Calculations on a surface Hf atom (bonded to 6 O, and to N of the adsorbate; 1.5 Å below the adsorbate-free surface's top heavy atom) beside intact adsorbed SiMe2(NMe2)2 on hydroxylated monoclinic HfO2(-111) surface (2.3 terminal OH/nm², 2.3 bridging OH/nm²) (surface concentration Γ = 0.76 nm⁻²) with r2SCAN ΔSCF on r2SCAN+rVV10 geometries (remark: its lab check passed, but had no case like this; its calibration, in a metal, may not carry over; less sure for a transition metal in a compound) yield a core-level Hf 4f7/2 binding energy (from the vacuum level of the adsorbate-free surface, calibrated to one measured line) of 21.57 eV.

With HSE06 ΔSCF on r2SCAN+rVV10 geometries, we obtain for a C atom (bonded to 2 H, and to 2 Si of the surface) of intact adsorbed CH2 on clean Si(100)-p(2×2) with buckled dimers (surface concentration Γ = 0.85 nm⁻²) (remark: not checked against measurements) a core-level C 1s binding-energy shift (relative to C bonded to 4 H in gaseous CH4) of -2.24 eV.

With PBE0-D3(BJ)//ωB97X-D3(BJ), we obtain for the gas-phase ion-pair dissociation e⁻ + NH2I → NH2⁺ + I⁻ + e⁻ (remark: not checked against measurements) a thermochemical threshold energy at 0 K of 9.93 eV.

Calculations on gaseous Si2H5(NiPr2) (name: (diisopropylamino)disilane) with PBE0-D3(BJ)//ωB97X-D3(BJ) yield a vertical ionization energy of 7.58 eV and an adiabatic ionization energy of 7.31 eV.

Calculations on a Si dangling bond (backed by two Si and one O) with Sb in place of the Si near the interface of HfO2/SiO2 on Si(001) (d = 0.6 Å into Si, interface 1: upper Si(001)/SiO2) with HISS (remark: one site in one model; shallow levels aren't counted) yield a stable charge across the gap of Si of 0.00 e.

Calculations on a short-circuited TiN(111)/ZrO2(001)/TiN(111) capacitor with a polar Pca2_1 film and Ti-terminated electrodes (thickness: 8 cation planes, electrodes: TiN (B1) strained to the film, model: abrupt single-domain, P reference: cubic fluorite) with HSE06 band edges on the r2SCAN+rVV10 line-up (remark: this method missed its lab check; a band edge is near the Fermi level in r2SCAN+rVV10, so carriers may spill into the film) yield an electron barrier (interface that the polarization points away from) of 1.26 eV, an electron barrier (interface that the polarization points toward) of 0.64 eV, a hole barrier (interface that the polarization points away from) of 4.31 eV and a hole barrier (interface that the polarization points toward) of 4.93 eV.

With LAK on r2SCAN geometries, we obtain for an In atom (bonded to 7 O; to 6 O without the defect; 2.84 Å from the defect) at interstitial H (charge -1; as a hydroxyl; nearest metals Ga at 2.4 Å, Zn at 2.5 Å, Zn at 2.6 Å, In at 2.7 Å and In at 2.8 Å) in amorphous InGaZnO4 quenched at 3 K/ps (remark: such values missed their lab check, which had only other elements; a learned potential made the glass; metals trap two of the electrons, and in HSE06 such forms are almost never as stable as charge +1; includes a lasting rearrangement of the glass) a quadrupole coupling C_Q of ¹¹⁵In of 186 MHz.

With PBE0-D3(BJ), we obtain for gaseous [Nb(NH2)5]2 a dipole moment of 0.00 D, a HOMO energy of -6.10 eV, a calculated HOMO-LUMO gap of 4.92 eV, a zero-point energy of 686.4 kJ/mol, a standard entropy at 298 K of 594 J/(mol K) and a harmonic wavenumber of the strongest infrared band of 656 cm-1.

With r2SCAN+rVV10, we obtain for (1,5-cyclooctadiene)dimethylplatinum adsorbed on α-cristobalite SiO2(101) with 4.9 single silanols per nm² (adsorbed as the whole molecule, 0.61 per square nanometre) a deformation energy of the surface of 0.20 eV, a deformation energy of the adsorbate of 0.03 eV, an interaction energy of the deformed adsorbate and surface of -1.18 eV and a nonlocal dispersion term of the adsorption energy of -0.45 eV.

Calculations on Ti_i in h-BN with HSE06 (remark: a lower state may be missing; this method missed its lab check on levels) yield an emission width at 300 K (electron capture at charge +2) of 0.47 eV.

Calculations on the step running along the [0001] direction on the (10-10) facet of Ru in P63/mmc, no. 194 (one-layer step derived from non-reconstructed vicinal (2-1-10), 4.0 Å terraces capped by a narrowly spaced plane pair, second most energetically favorable edge termination at the PBEsol level, its lowest-coordination site being Ru with 5 nearest neighbors) with r2SCAN+rVV10 on rescaled PBEsol geometries (remark: this method missed its lab check) yield a step formation energy per period of 1241 meV and a step formation energy per length of 291.7 meV/Å.

With PBEsol on HSE06 geometries, we obtain for interstitial Fe in wurtzite GaN in P63mc (charge +2, spin 2, about Cs symmetry, nucleus: Ga with 4 N at 1.85 to 2.07 Å and 1 Fe at 2.40 Å, 2.4 Å from the atom with the most spin, mean of 2 alike) a quadrupole coupling eQVzz/h of ⁶⁹Ga of -45.7 MHz and a net spin on the atom (in its Voronoi cell) of 0.004 electrons.

Calculations on gaseous MgCl(SH) (name: chloro(sulfanyl)magnesium) with B2GP-PLYP-D3(BJ)//ωB97X-D3(BJ) (remark: not checked against measurements) yield a vertical ionization energy of 9.82 eV, an adiabatic ionization energy of 9.56 eV, a vertical electron affinity of 0.38 eV, an adiabatic electron affinity of 0.97 eV and an anion vertical detachment energy of 1.71 eV.

Calculations on wurtzite-type AlN with calcium substituted on 4.17% and zirconium on 4.17% of the cation sites (fully relaxed, single Al44Ca2Zr2N48 SQS) with r2SCAN+rVV10 yield a mean Bader charge of Al of 2.50 e, a mean Bader charge of Ca of 1.42 e, a mean Bader charge of Zr of 2.31 e and a mean Bader charge of N of -2.44 e.

With PBEsol, we obtain for the band of the rock of CH2 bonded to C and N (mixed with the rock of CH3 bonded to C; the higher in wavenumber of 2 such; one mode per cell) at the reacting site after the step N-H* + Hf(NEtMe)4 → N-Hf(NEtMe)3* + HNEtMe on β-Si3N4(0001) surface terminated with 6.0 NH2 and 6.0 NH per nm² (computational cell 1.5 nm² in area) (remark: such values missed their lab check in r2SCAN+rVV10; the product may have lower forms) a harmonic wavenumber of 1144 cm-1.

Calculations on the reaction RuF5(g) + 7 [Al(CH3)2Cl]2(g) → RuAl2(s) + 5 Al(CH3)2F(g) + 7 Al(CH3)Cl2(g) + 11 CH3(g) with RPBE//rev-vdW-DF2 (remark: this method missed its lab check, putting depositions too far uphill) yield an electronic reaction energy of 13.15 eV, a reaction free energy with each gas at 1 bar (200 °C) of 0.47 eV, a reaction free energy with each gas at 1 bar (300 °C) of -1.86 eV and a reaction free energy with each gas at 1 bar (400 °C) of -4.17 eV.

With optB88-vdW//rev-vdW-DF2, we obtain for SiH adsorbed on Co/Si-terminated CoSi2(110) (slab area 1.21 × 10⁻¹⁴ cm² per cell) (remark: not checked against measurements) a mean formation energy per adsorbate (0.8 per nm², against SiH4(g) and H2(g)) of -0.62 eV, a mean formation energy per adsorbate (2.5 per nm², against SiH4(g) and H2(g)) of -0.65 eV, a mean formation energy per adsorbate (4.9 per nm², against SiH4(g) and H2(g)) of -0.65 eV, a mean formation energy per adsorbate (7.4 per nm², against SiH4(g) and H2(g)) of -0.69 eV, a mean formation energy per adsorbate (9.9 per nm², against SiH4(g) and H2(g)) of -0.64 eV and a mean formation energy per adsorbate (10.7 per nm², against SiH4(g) and H2(g)) of -0.57 eV.

Calculations on gaseous CuCl(CO) (name: carbonylchlorocopper) with binary-encounter-Bethe (BEB) theory on Hartree-Fock orbitals with an ωB97M-V threshold (remark: not checked against measurements; Hartree-Fock's electronic state may differ from DFT's) yield a peak total electron-impact ionization cross section of 8.62 Å² and an electron energy at the peak of the ionization cross section of 89 eV.

With r2SCAN ΔSCF on HSE06 geometries, we obtain for an O atom (bonded to 3 Al at 1.74 to 1.91 Å; 2.8 Å from the defect's centre; 3.2 Å into the amorphous Al2O3 from the interface) at an O vacancy with added N (charge 0; spin moment 1 μB; 5.3 Å into the amorphous Al2O3 from the interface) in a stack of amorphous Al2O3/amorphous In3GaZn2O8 heterostructure (remark: atoms' shifts narrowly missed their lab check; one small model of the interface; the mean of any spin-split line; includes this model's interface dipole) a core-level O 1s binding-energy shift (relative to the mean line inside the amorphous In3GaZn2O8 without the defect) of 0.56 eV.

Calculations on the aqueous cleavage of the Si-O bond of Si(CH3)3-OSi(CH3)2(OSi(CH3)3) by acid hydrolysis with H3O⁺ (3 further explicit waters, etchant at 1 mol/L, direct path with no adduct) with ωB97M-V/C-PCM//B3LYP-D4 (remark: this method missed its lab check; probably too high, as the hydronium must stay beside the bond) yield a Gibbs energy of the reactant complex relative to the separated reactants (25 °C) of 32.7 kJ/mol, a Gibbs energy of the transition state relative to the separated reactants (Si-O forms and Si-O breaks, 25 °C) of 86.1 kJ/mol and a Gibbs energy of the product complex relative to the separated reactants (25 °C) of 41.2 kJ/mol.

With r2SCAN+rVV10, we obtain for initially bare Ir(111), after adsorbing 23.6 F per nm² (0.76 nm² cell) (remark: a rebuilt layer, which a real surface needn't reach) a number of broken back bonds in the cell of 17.

With rev-vdW-DF2, we obtain for the reaction CNH* → CN* + H* on Al/Co-terminated CoAl(110) (remark: not checked against measurements) a reaction energy (each species adsorbed separately) of -0.46 eV.

With r2SCAN+rVV10, we obtain for pseudomorphic W/ML-WS2, where ML denotes a single layer of WS2 (θ = 1 ML) a work function of 4.80 eV, a shortest distance from the first layer to substrate S of 2.33 Å, a Bader charge per atom of the first layer of 0.61 e, a magnitude of the top layer's Hirshfeld spin moment per atom of 0.00 μB and a top layer's d-band centre relative to the Fermi level of -0.35 eV.

With transition-state theory on r2SCAN+rVV10, we obtain for the reaction MoO2(acac)2 → MoO(acac)2* + O* (MoO2(acac)2 = bis(acetylacetonato)dioxomolybdenum) at a full inhibitor layer of acetic acid (bound by AcOH → C2H3O* + O* + ½ H2; 3.9 per nm²) on Mo (110), bare (1.54 nm² supercell, gas pressure 10 Pa) (remark: not checked against measurements; other bonds change too; the product can fall back, so it assumes a further step that takes 1 s; with estimated vibrations) a log10 of the net rate per site in s⁻¹, ignoring competing reactions (150 °C) of 2.1, a log10 of the net rate per site in s⁻¹, ignoring competing reactions (250 °C) of 1.7 and a log10 of the net rate per site in s⁻¹, ignoring competing reactions (350 °C) of 1.4.

Calculations on D513 Ni2Al3(11-20) with 8.1 O atoms per nm², deposited at random and annealed (ensemble average over 2 supercells, each 135 Å² in surface area) with r2SCAN (remark: not checked against measurements) yield a fraction of reflected electrons that keep their in-plane wavevector of 0.40 and a fraction of electrons reflected into another band of 0.56.

Calculations on H_i-N_S in molybdenite (MoS2) in P63/mmc, no. 194 (2H polytype, at the measured lattice, charge 0, C3v symmetry, local vibrational mode: the highest of 5, mainly a stretch of N-H) with HSE06 yield a harmonic wavenumber of 3512 cm-1.

With r2SCAN, we obtain for NbPd2 in Immm (remark: not checked against measurements) a product ρλ of resistivity and mean free path (constant mean free path, along a) of 6.09 ×10⁻¹⁶ Ω m², a product ρλ of resistivity and mean free path (constant mean free path, along b) of 8.05 ×10⁻¹⁶ Ω m², a product ρλ of resistivity and mean free path (constant mean free path, along c) of 15.4 ×10⁻¹⁶ Ω m² and a product ρλ of resistivity and mean free path (constant mean free path, averaged over directions) of 8.49 ×10⁻¹⁶ Ω m².

Calculations on Al_i in LiAl3 in Pm-3m, no. 221 with RPBE (remark: not checked against measurements; its lowest form is Al on Li's site plus Li interstitial) yield an effective formation energy (stoichiometric crystal at 300 °C) of 2.19 eV and a binding energy (positive if they attract) (Al on Li's site and Li interstitial) of 0.02 eV.

Calculations on the gas-phase abstraction reaction of H atoms with MoOCl4 to give MoOCl3 and HCl with transition-state theory with Eckart tunneling on r2SCAN-D4//ωB97X-D3(BJ) (remark: not checked against measurements) yield a log10 of the rate constant in cm³ molecule⁻¹ s⁻¹ (100 °C, high-pressure limit) of -8.8, a log10 of the rate constant in cm³ molecule⁻¹ s⁻¹ (200 °C, high-pressure limit) of -8.9, a log10 of the rate constant in cm³ molecule⁻¹ s⁻¹ (300 °C, high-pressure limit) of -9.0 and a log10 of the rate constant in cm³ molecule⁻¹ s⁻¹ (400 °C, high-pressure limit) of -9.0.

With r2SCAN, we obtain for interstitial hydrogen near the interface between amorphous HfO2 and the underlying amorphous InGaZnO4 (3.7 Å from interface 2 in a-HfO2, bonded to 1 O for q = +1 and to 2 Hf for q = -1, EF at the VBM of a-InGaZnO4, relative to H2 molecules) (remark: one site in one model; its depth differs with its charge; not checked against measurements) a formation energy (charge -1) of 3.43 eV.

Calculations on Ruddlesden-Popper Sr3Ti2O7 with 2 La and 2 Na substituting for Sr per 2 formula units (lowest arrangement found, stress-free, space group Cc, the ideal Ruddlesden-Popper cell's axes a ≤ b) with LDA (remark: not checked against measurements) yield a lattice constant a of 3.790 Å, a lattice constant b of 3.790 Å, a lattice constant c of 20.302 Å, a volume per formula unit of 145.81 Å³, a mean bond angle at the anions that join octahedra of 160.8 degrees and a largest deviation of a cell angle from 90° of 0.2 degrees.

With r2SCAN, we obtain for H_i in CuAu-type GaInAs2 (In and Ga in alternate (001) planes (the real alloy is mostly random), charge +1, Cs symmetry, atom: the defect's H, with 1 As as neighbours) an on-site force constant (stiffest axis, with all other atoms held) of 14.8 eV/Å², an on-site force constant (middle axis, with all other atoms held) of 0.77 eV/Å², an on-site force constant (softest axis, with all other atoms held) of 0.59 eV/Å² and a harmonic zero-point energy with H less that with D of 51 meV.